First-principles data

When cryolite-type CuNa3F6 is calculated with r2SCAN+U+rVV10, the crystallographic density D_x is 3.49 g/cm^3 and the decomposition energy (negative if stable) is -61 meV atom⁻¹.
When the (401) facet of Zr5ScN4 (C2/m) is calculated with r2SCAN meta-GGA, the surface formation energy is 1.99 J/m^2.
We ran r2SCAN+rVV10 on roquesite (InCuS2) and found that its crystal elongation from the Wulff construction is 1.19, its flatness of the crystal's equilibrium form is 1, its area fraction of the dominant facet family in the Wulff shape is 39 %, its weighted surface energy γ̄ (Wulff shape) is 0.69 J/m^2, its E_form (5 nm NP) is -0.517 eV/atom and its sphericity of the equilibrium crystal shape is 0.93.
We ran r2SCAN+rVV10 on BiPd6Zr (P4/mmm) and found that its enthalpy of formation is -0.54 eV/atom.
When AuAsN2 (I-42d) is calculated with r2SCAN meta-GGA, the crystallographic density D_x is 9.59 g/cm^3, the decomposition energy (negative if stable) is 832 meV atom⁻¹ and the cohesion energy is 3.16 eV/atom.
When AgCuGa2O4 (P-6m2) is calculated with the study of doping limits (r2SCAN, against HSE06's band edges), the depth of the n-type pinning level below the bottom of the conduction band is 0.22 eV, the p-type doping limit relative to the valence band maximum is -0.79 eV and the minimum of the electron and hole doping limits is -0.79 eV.
When La4Sc4CO10 (C2/m) is calculated with r2SCAN meta-GGA, the crystallographic density D_x is 5.65 g/cm^3 and the cohesion energy is 6.89 eV/atom.
When CaPd5 (P6/mmm) is calculated with r2SCAN meta-GGA, the crystallographic density D_x is 8.85 g/cm^3, the decomposition energy (negative if stable) is 8 meV atom⁻¹, the cohesion energy is 4.14 eV/atom and the N(E_F) is 0.89 per eV per atom.
When the (100) facet of Cr4AlTe8 (F-43m) is calculated with r2SCAN meta-GGA (remark: on (100), nearest to Cr and Te), the dissociative chemisorption energy of CH4 with fragments on neighbouring sites at the r²SCAN level is 1.99 eV.
When Pt2DySi2 (P4/nmm) is calculated with r2SCAN meta-GGA, the crystal elongation from the Wulff construction is 1.07, the flatness of the crystal's equilibrium form is 1, the area fraction of the dominant facet family in the Wulff shape is 48 %, the weighted surface energy γ̄ (Wulff shape) is 1.38 J/m^2, the E_form (5 nm NP) is -0.988 eV/atom and the sphericity of the equilibrium crystal shape is 0.95.
We ran r2SCAN, against HSE06's band edges on potassium at an interstitial site (K(i)) in NbBiO4 (Pnna) and found that its donor CTL below the CB minimum is 0.79 eV, its deepest defect energy level (above the VBM or below the CBM, whichever is closer) is 0.79 eV and its acceptor energy level E_A measured from the top of the valence band is 3.57 eV.
We ran r2SCAN meta-GGA on ZnPt2Sr3 (Pnma) and found that its bulk elastic modulus is 43 GPa.
When CaLa5Sn3 (P63/mcm) is calculated with r2SCAN meta-GGA, the bulk elastic modulus is 46 GPa.
We ran r2SCAN+rVV10 on the (010) facet of CdAg2SiSe3S (Cm) (remark: perhaps lowered by a distortion) and found that its surface formation energy is 0.54 J/m^2.
When the (110) facet of Ru2GdB2 (Fddd) (slab: large) is calculated with RPBE, the RPBE adsorption energy of H is -0.98 eV, the *CO adsorption energy ΔE from RPBE is -2.344 eV and the ΔE_H* − ΔE_CO* from RPBE is 1.36 eV.
In the lab, Y2SrO4 (Pnma) shows a density of 5.28 g/cm³ (polycrystal, 298 K, 98.8% dense, geometric measurement). When CaFe2O4-type Y2SrO4 is calculated with r2SCAN meta-GGA, the crystallographic density D_x is 5.34 g/cm^3, the decomposition energy (negative if stable) is -11 meV atom⁻¹ and the cohesion energy is 6.67 eV/atom.